DFT results

formula & symmetry & functional & result \\
\hline
Zr2Fe3Rh & P63/mmc & r²SCAN & real permittivity ε′ at 633 nm -1.8; imaginary part of the dielectric constant at a wavelength of 633 nm 29 \\
K3NiPd3O8 & C2/m & HSE06 & largest magnitude of the magnetisation integrated over one Ni-centred atomic sphere 1.70 μ_B; largest magnitude of the magnetisation integrated over one Pd-centred atomic sphere 0.58 μ_B; largest magnitude of the magnetisation integrated over one O-centred atomic sphere 0.15 μ_B \\